DFT results

crystal; symmetry; method; shear modulus [GPa]; Young's modulus [GPa]
orthorhombic Mo2N3; Cmcm; DFT (PBEsol); 105; 279
CaPd3; Pm-3m; r2SCAN meta-GGA; 36; 96
KY2Au4; I4/mmm; r2SCAN meta-GGA; 23; 59
monoclinic PbAl4O8; C2/m; r2SCAN meta-GGA; 83; 212